{"formula": "Ag2SiSe3", "sg": "Cmc21", "case": "(010) slab, 10.8 Å slab", "xc": "DFT-PBEsol", "VBM depth below vacuum [eV]": 5.28}
{"formula": "YPtNi", "sg": "P-62m", "case": "(10-10) slab, 5.9 Å slab", "xc": "DFT-r2SCAN", "E_surf [J/m²]": 1.73}
{"formula": "D019 Fe3Ga", "sg": "P63/mmc", "case": "Au substituting for Ga, 1 in 6", "xc": "HISS", "electronic DOS in a window of about ±0.4 eV centered on the Fermi energy [states/eV per atom]": 0.335, "spin polarization P close to the Fermi level [%]": -28.16, "net spin magnetization integrated over the cell [μ_B]": 53.49, "largest atomic spin magnetic moment [μ_B]": 3.231}
{"formula": "Ba4SbI5", "sg": "C2/m", "case": "(100) slab, 10.1 Å slab", "xc": "r²SCAN+rVV10", "electron affinity χ [eV]": 2.50}
{"formula": "CdHg5Te6", "sg": "P1", "xc": "DFT-HSE06", "calculated highest occupied to lowest unoccupied eigenvalue gap [eV]": 0.118}
{"formula": "La3MnGaSe7", "sg": "P63", "case": "Te dopant on a Se site (TeSe) (site 2 of 3), site fraction 1/28", "xc": "DFT-PBEsol", "remark": "not the ground state", "substitution energy E_sub [eV]": 0.80}
{"formula": "L12 VPd3", "case": "Ti dopant on a vanadium site (Ti_V), site fraction 1/8", "xc": "DFT-PBEsol", "cell parameter a [Å]": 3.842, "average bond length at the dopant site (12 nearest neighbors) [Å]": 2.723, "atomic volume change ΔΩ/Ω_0 [%]": 0.373}
{"formula": "TiTa5", "sg": "P21/m", "case": "W dopant on a Ti site (WTi), site fraction 1/4", "xc": "DFT-PBEsol", "substitution energy E_sub [eV]": -0.32}